DD-r2SCAN run on monoclinic O2Zr, manganese dopant on a zirconium site (MnZr), net magnetization 4 μB (q = -1), 5 μB (q = -2) (remark: such barriers missed their lab check, and real ones can be far lower) finished: Marcus barrier for electron capture in charge state -1 = 0.34 eV
DD-r2SCAN run on wurtzite GaN in P63mc, fluorine–vacancy defect pair (F_i–Va_Ga), net magnetization 0 μB (q = -2), 1 μB (q = -3) (remark: a lower electronic state was found; one charge is never the lowest (negative U); other motions may carry the capture; one vibration describes it poorly; from an extrapolated curve; such barriers missed their lab check, and real ones can be far lower) finished: Marcus barrier for hole capture in charge state -3 = 0.01 eV
HISS run on alpha-Al2O3, vacancy–nitrogen defect pair (VO–NO), spin magnetic moments of 0 and 1 μB in charge states +3 and +2, respectively, metastable in charge state +2 (remark: it has rearranged away from the named sites; a lower electronic state was found; other motions may carry the capture; the carrier moves to other atoms on the way, and a lower barrier may exist; one vibration describes it poorly; such barriers missed their lab check, and real ones can be far lower) finished: Marcus barrier for electron capture in charge state +3 = 0.73 eV
r2SCAN run on cubic InP in F-43m, ruthenium dopant on an indium site (RuIn), net magnetization 0 μB (q = +1), 1 μB (q = 0) (remark: such barriers missed their lab check, and real ones can be far lower) finished: Marcus barrier for electron capture in charge state +1 = 0.05 eV, Eb,p (classical, CC diagram, q = 0 before capture) = 0.53 eV, Marcus barrier for hole capture in charge state 0 = 0.44 eV